Computed values

| formula | space group | functional | one-dimensional rms displacement of Zn atoms at 298 K [Å] | one-dimensional rms displacement of Te atoms at 298 K [Å] | one-dimensional rms displacement of Se atoms at 298 K [Å] | one-dimensional rms displacement of S atoms at 298 K [Å] |
|---|---|---|---|---|---|---|
| Zn₄TeSe₂S | I4̄2m | r²SCAN | 0.111 | 0.095 | 0.094 | 0.094 |